DFT results

Within r²SCAN+D3(BJ), tetragonal Ag4Pt (I4/m, #87) is found to have an electronic density of states near the Fermi level (within about 0.4 eV) of 0.262 states/eV per atom.
Within LDA, cubic Bi2Na (Fd-3m, #227) (remark: doubtful) is found to have an electronic density of states near the Fermi level (within about 0.4 eV) of 0.279 states/eV per atom.
Within r2SCAN, the point defect V_In^0 in tetragonal InIr2Sc (P4/mmm, #123) (32-atom simulation cell) is found to have an electronic density of states near the Fermi level (within about 0.4 eV) of 0.376 states/eV per atom.
Within MGGAC, Ti4CSb2P (P-3m1) is found to have an electronic density of states near the Fermi level (within about 0.4 eV) of 0.590 states/eV per atom.
Within mBEEF, orthorhombic Ge6Y5 (Cmmm, #65) is found to have an electronic density of states near the Fermi level (within about 0.4 eV) of 0.448 states/eV per atom.
The point defect Rh_Co (site 1 of 3) in monoclinic Co3U (C2/m, #12) (substituted fraction x = 1/27) was studied in PBEsol, where its electronic density of states near the Fermi level (within about 0.4 eV) equals 1.635 states/eV per atom.
Within r2SCAN, the point defect V_Ca^0 (15-fold site) in monoclinic Al2Ca2Ga (C2/m, #12) (30-atom simulation cell) is found to have an electronic density of states near the Fermi level (within about 0.4 eV) of 0.457 states/eV per atom.
Within PBEsol, the point defect Br_O (6-fold site) in T′-lanthanum cuprate (I4/mmm, #139) (substituted fraction x = 1/20) is found to have an electronic density of states near the Fermi level (within about 0.4 eV) of 0.105 states/eV per atom.